{"compound": "H-passivated Si(110)", "system": "reaction SiHCl3(g) + H* → SiHCl2* + HCl(g) (exchange with a surface group; the two bonds swap partners) at a surface Si atom, 1.25 nm² cell", "method": "rev-vdW-DF2//r2SCAN+rVV10", "remark": "not checked against measurements", "activation energy from the adsorbed state [eV]": 2.34, "relative energy of the transition state (zero = separated reactants) [eV]": 2.07, "energy barrier of the reverse surface reaction, from adsorbed products [eV]": 1.58, "overall activation energy, largest rise from any state to a later one, with desorption included [eV]": 2.34}
{"compound": "amorphous SiO2 slab terminated with OH at an areal density of 4.1 nm⁻²", "system": "etch step (*O)3SiF + CF2(g) → (*O)2SiF-CF2-*O (CF2 inserting into the Si-O back bond), at a site with one Si that starts bonded to F at 1.56, O at 1.61, O at 1.62 and O at 1.63 Å, whose 1.61 Å bond breaks, 1.45 nm² cell", "method": "HSE06-D3(BJ)//r2SCAN+rVV10 with a CCSD(T) cluster correction", "remark": "r2SCAN+rVV10 missed its lab check on barriers; one patch of a glass that a learned potential made; one site of one small amorphous model; the surface is metastable, as it has a lower form", "activation energy from the adsorbed state [eV]": 0.90, "transition state energy E_TS referenced to the free reactants [eV]": 0.54, "backward activation energy E_a,b [eV]": 0.89}
{"compound": "hydrogen-terminated Si(001)-2×1 surface", "system": "reaction SiHCl3(g) + H* → SiHCl2* + HCl(g) (exchange with a surface group; the two bonds swap partners) at a surface Ge atom next to Ge, 2.36 nm² cell", "method": "RPBE//r2SCAN+rVV10", "remark": "not checked against measurements", "activation energy from the adsorbed state [eV]": 2.20, "relative energy of the transition state (zero = separated reactants) [eV]": 2.45, "energy barrier of the reverse surface reaction, from adsorbed products [eV]": 1.30, "overall activation energy, largest rise from any state to a later one, with desorption included [eV]": 2.45}